Ga2AlV3O12 (space group #12); r2SCAN+U; ε(0) 27.6
MgBe2N2 (space group P-3m1), temperature: 300, grain: 20; DFT-HSE06; HSE06 lattice thermal conductivity κ_lat in the c direction at room temperature from the phonon Boltzmann equation 29.68 W m-1 K-1
SiTe (space group #160); DFT-r2SCAN; compression modulus 38 GPa
GaAlSi4As2 (space group P63mc); r2SCAN+rVV10; modulus of elasticity in shear 55 GPa; elastic modulus 136 GPa
Sc2ZrN2Se(01-13) surface (space group #164); DFT-r2SCAN; work function φ 3.16 eV
CuIrO2 (space group #166), temperature: 300; DFT-r2SCAN; LTC in the direction of easiest heat flow at room temperature from the phonon Boltzmann equation at the r2SCAN level 86.65 W m-1 K-1; mean κ_lat at room temperature with no phonon–isotope scattering (r2SCAN phonon BTE) 81.68 W m-1 K-1; fractional four-phonon contribution to the inverse lifetime of heat-carrying phonons at room temperature from Boltzmann transport theory at the r2SCAN level 15.2 %; r2SCAN BTE mean free path Λ50 at 50% thermal conductivity accumulation at room temperature 139.2 nm; aa component of the lattice thermal conductivity tensor at room temperature (BTE with r2SCAN force constants) 86.65 W m-1 K-1; lattice thermal conductivity along the b axis at room temperature (BTE, r2SCAN) 86.65 W m-1 K-1
Sc2WB6 (space group #55); DFT-r2SCAN; crystal density 6.39 g cm⁻³; E_hull (compound itself excluded from the hull) 113 meV per atom; E_coh per atom 6.63 eV per atom; DOS at the Fermi level 0.08 per eV per atom
Fe8Co3Cu(112) surface (space group #123); DFT-r2SCAN; surface energy per unit area 2.58 J m-2
YSc2ZrTiN5(10-17) surface (space group #160); DFT-r2SCAN; surface energy per unit area 1.65 J m-2
LiMnF3 (space group #158); r2SCAN+U (remark: the magnetic order is undecided); largest local moment 4.24 μB; μ0M 0.34 T; energy gain of the FM state over the most stable alternative spin configuration -10 meV per magnetic atom
Si3C4P (space group #215); DFT-PBEsol; V/N 10.1 Å³ per atom
InTh3N5 (space group #130); r2SCANh; net spin moment 0.00 μB per atom
MgHgCd2Se4 (space group #121); r2SCAN+rVV10; crystal density 5.70 g cm⁻³; E_hull (compound itself excluded from the hull) 18 meV per atom; E_coh per atom 2.78 eV per atom
LiSr2Ge6 (space group #38), compare: mixture; BEEF-vdW; DFT formation energy E_form (BEEF-vdW) -0.263 eV per atom; σ(ΔEf) over the BEEF-vdW ensemble 0.082 eV per atom; spread in the energy relative to the mixture of competing phases 33 meV per atom; share of ensemble functionals that energetically favor it over the mixture of competing phases 0.00 %
CuSi2 (space group #64); optB86b-vdW; net spin moment 0.00 μB per atom
Ca2AgNi2V3O12 (space group #142), temperature: 300; Boltzmann equation in r2SCAN+U; mean phonon Γ/ω (r2SCAN+U, 300 K) 2.4 %; proportion of κ_lat carried by intermode tunnelling at room temperature calculated with r2SCAN+U 32 %